Simulation summary

Compound	Space group	Case	measured	Method	Remark	Result
Pd4ZrSi	P-6	-	-	DFT (PBE)	-	density of states within about 0.4 eV of the Fermi level 0.414 states/eV per atom
zinc blende SnGe	-	substitutional boron on the tin site, site fraction 1/16	-	DFT (PBE)	doubtful	density of states within about 0.4 eV of the Fermi level 0.119 states/eV per atom
MoRu	No. 187	at a (0001) biaxial strain of +1.2%	-	r2SCAN meta-GGA	-	density of states within about 0.4 eV of the Fermi level 0.905 states/eV per atom
Sn2CSi	P-4m2	Bi substituting for Sn, 1 in 16	-	DFT-LDA	-	density of states within about 0.4 eV of the Fermi level 0.130 states/eV per atom
NbMoSSe3	P3m1	Cl substituting for S (next to 3 Nb), 1 in 6	-	r²SCAN+D3(BJ)	-	density of states within about 0.4 eV of the Fermi level 0.327 states/eV per atom
fcc ScH2	-	substitutional oxygen on the hydrogen site, 3.12% O doping	-	r2SCAN meta-GGA	-	density of states within about 0.4 eV of the Fermi level 0.228 states/eV per atom
A15 Nb3Al	Pm-3n	Mg substituting for Al, 25% Mg	-	DFT (PBE)	-	density of states within about 0.4 eV of the Fermi level 1.288 states/eV per atom
Pt2GeSi	No. 51	neutral silicon-on-platinum antisite (next to 2 Ge and 4 Si), simulation box of 32 atoms	-	DFT (PBE)	-	density of states within about 0.4 eV of the Fermi level 0.311 states/eV per atom
NaBi	No. 123	substitutional cadmium on the bismuth site, site fraction 1/16	-	LAK	-	density of states within about 0.4 eV of the Fermi level 0.352 states/eV per atom
NbWS2Se2	P-6m2	-	-	r²SCAN+D3(BJ)	doubtful	density of states within about 0.4 eV of the Fermi level 0.402 states/eV per atom
L10 NiFe	P4/mmm	-	Fe0.5Ni0.5 (alloy, Fm-3m): ordered moment = 2.54 μB (single crystal, for Fe, 300 K, disordered, neutron scattering)	vdW-DF-cx	-	density of states within about 0.4 eV of the Fermi level 0.824 states/eV per atom; spin polarisation near the Fermi level -26.85 %; largest spin moment on one atom 2.518 μB
VMo3Te8	No. 6	substitutional phosphorus on the tellurium site (site 4 of 8), site fraction 1/16	-	r²SCAN+D3(BJ)	-	density of states within about 0.4 eV of the Fermi level 0.386 states/eV per atom